According to TASK on r2SCAN geometries, cubic BN (F-43m) doped with C on 3.12% of the B sites (2.7×10²¹ cm⁻³) (periodic array of neutral dopants, at the undoped r2SCAN lattice, site symmetry 3m, no spin-orbit coupling) (remark: not checked against measurements) has a mean energy of the minority-spin C p level in the conduction band (above the valence band edge) of 5.69 eV, a bottom of the minority-spin C p level in the conduction band (above the valence band edge) of 4.97 eV, a top of the minority-spin C p level in the conduction band (above the valence band edge) of 5.96 eV, a filling of the minority-spin C p level in the conduction band of 0.0 % and a share on C of the minority-spin C p level in the conduction band of 41 %.